Calculations on the (10-10) surface of Ca3NiAl3Si2 (space group P-62m) (11.8 Å film) with DFT-r2SCAN yield a mean distance to the nearest neighbour of 2.706 Å, a distance between the film's outermost nuclei of 11.03 Å and a shortest distance between two atoms of 2.621 Å. Calculations on a CaIrIn₂(010) slab (space group Cmcm, #63) (10.4 Å thin film) with DFT-r2SCAN yield a mean distance to the nearest neighbour of 2.818 Å, a distance between the film's outermost nuclei of 8.803 Å and a shortest distance between two atoms of 2.720 Å. With DFT-r2SCAN, we obtain for the (11-20) surface of MnNiSn (space group P63/mmc) (6.5 Å film) a mean distance to the nearest neighbour of 2.604 Å, a distance between the film's outermost nuclei of 4.779 Å and a shortest distance between two atoms of 2.458 Å. Calculations on a Pt₄Au₅(110) slab (space group I4/mmm, #139) (18.1 Å thin film) with DFT-r2SCAN yield a mean distance to the nearest neighbour of 2.805 Å, a distance between the film's outermost nuclei of 16.53 Å and a shortest distance between two atoms of 2.762 Å. With DFT-r2SCAN, we obtain for the (010) surface of La2AlSi (space group Pmc21) (6.1 Å film) a mean distance to the nearest neighbour of 2.821 Å, a distance between the film's outermost nuclei of 4.359 Å and a shortest distance between two atoms of 2.585 Å. Calculations on a (110)-oriented film of Co₂PtNi₂ (thickness t ≈ 7 Å (ordered-cell indices), Pd substitution at the outermost Pt sites) with DFT-PBEsol yield a mean distance to the nearest neighbour of 2.384 Å, a height between the outermost atoms of 5.811 Å and a distance from a replaced site to the nearest atom of the rest of the film of 2.648 Å. With DFT-r2SCAN, we obtain for the (11-20) surface of Sr6Pt2Au (space group P-31m) (11.1 Å film) a mean distance to the nearest neighbour of 2.972 Å, a distance between the film's outermost nuclei of 9.802 Å and a shortest distance between two atoms of 2.897 Å. Calculations on the (100) surface of Zr4N3 (space group I4/mmm) (4.5 Å film) with DFT-r2SCAN yield a mean distance to the nearest neighbour of 2.248 Å, a distance between the film's outermost nuclei of 2.505 Å and a shortest distance between two atoms of 2.194 Å. Calculations on the (101) surface of BaCo2Si2 (space group I4/mmm) (11.1 Å film) with DFT-r2SCAN yield a mean distance to the nearest neighbour of 2.372 Å, a distance between the film's outermost nuclei of 10.11 Å and a shortest distance between two atoms of 2.087 Å. With DFT-HSE06, we obtain for the (010) surface of K2HgTe2 (space group C2/m) (10.6 Å film) a mean distance to the nearest neighbour of 2.982 Å, a distance between the film's outermost nuclei of 7.255 Å and a shortest distance between two atoms of 2.609 Å. Calculations on an InAl₂P₂As(100) slab (space group I4̄m2, #119) (6.0 Å thin film) with DFT-HSE06 yield a mean distance to the nearest neighbour of 2.408 Å, a distance between the film's outermost nuclei of 4.481 Å and a shortest distance between two atoms of 2.354 Å. Calculations on a VMnFeAl(110) slab (space group F4̄3m, #216) (4.0 Å thin film) with DFT-r2SCAN (remark: doubtful) yield a mean distance to the nearest neighbour of 2.442 Å, a distance between the film's outermost nuclei of 2.683 Å and a shortest distance between two atoms of 2.423 Å. Calculations on a La₂CrO₆(001) slab (space group C2/c, #15) (16.0 Å thin film) with DFT-HSE06 yield a mean distance to the nearest neighbour of 1.933 Å, a distance between the film's outermost nuclei of 14.93 Å and a shortest distance between two atoms of 1.610 Å. With DFT-r2SCAN, we obtain for a BaYIn₂(110) slab (space group P4/mmm, #123) (13.8 Å thin film) a mean distance to the nearest neighbour of 3.294 Å, a distance between the film's outermost nuclei of 12.08 Å and a shortest distance between two atoms of 3.077 Å. Calculations on a Ta₅Mo₂(101) slab (space group I4/mmm, #139) (9.6 Å thin film) with DFT-r2SCAN yield a mean distance to the nearest neighbour of 2.716 Å, a distance between the film's outermost nuclei of 8.698 Å and a shortest distance between two atoms of 2.616 Å. With DFT-HSE06, we obtain for the (010) surface of Al5PAsSb3 (space group Imm2) (8.4 Å film) a mean distance to the nearest neighbour of 2.519 Å, a distance between the film's outermost nuclei of 7.348 Å and a shortest distance between two atoms of 2.341 Å.